Calculated properties

Formula; Symmetry; Case; Theory; Result
cubic IrVGe; F-43m; -; HSE06; least vertical distance from the electrons' band to the next, near its edge, in HSE06, up to 5 eV 0.75 eV
Li2Ca4SbAsO2; P4/mmm; carriers: both; HSE06; "least vertical distance from the electrons' band to the next, near its edge, in HSE06, up to 5 eV 1.31 eV; hole mass in HSE06, in the lightest direction 0.09 mₑ; hole mass in HSE06, in the heaviest direction 0.69 mₑ; assured density-of-states mass of the holes in HSE06 0.32 mₑ; complexity factor of the holes in HSE06 2.0; assured complexity factor of the holes in HSE06 2.0"
monoclinic SbTeI (antimony telluroiodide); C2/m; carriers: electrons; HSE06; "least vertical distance from the electrons' band to the next, near its edge, in HSE06, up to 5 eV 0.87 eV; limited density-of-states mass of the electrons in HSE06 0.57 mₑ"
rhombohedral AlSiTe; R-3m; -; HSE06; "least vertical distance from the electrons' band to the next, near its edge, in HSE06, up to 5 eV 0.10 eV; limited density-of-states mass of the electrons in HSE06 2.07 mₑ"
monoclinic AgCsTe; C2/m; carriers: both; HSE06; "least vertical distance from the electrons' band to the next, near its edge, in HSE06, up to 5 eV 0.42 eV; hole mass in HSE06, in the lightest direction 0.19 mₑ; hole mass in HSE06, in the heaviest direction 9.29 mₑ; assured density-of-states mass of the holes in HSE06 2.02 mₑ; complexity factor of the holes in HSE06 7.8; assured complexity factor of the holes in HSE06 7.8"
orthorhombic HgTe (mercury telluride); Pnma; carriers: electrons; HSE06; least vertical distance from the electrons' band to the next, near its edge, in HSE06, up to 5 eV 0.03 eV
MgCdZn2Te4; Cm; carriers: both; HSE06; "least vertical distance from the electrons' band to the next, near its edge, in HSE06, up to 5 eV 1.02 eV; hole mass in HSE06, in the lightest direction 0.37 mₑ; hole mass in HSE06, in the heaviest direction 1.13 mₑ; assured density-of-states mass of the holes in HSE06 0.53 mₑ; complexity factor of the holes in HSE06 1.0; assured complexity factor of the holes in HSE06 1.0"
monoclinic GeSe (germanium selenide); P2_1/m; carriers: electrons; HSE06; "least vertical distance from the electrons' band to the next, near its edge, in HSE06, up to 5 eV 0.00 eV; ratio of the heaviest to the lightest electron mass within the layers in HSE06 12; electron mass in the lightest direction within the layers in HSE06 0.12 mₑ"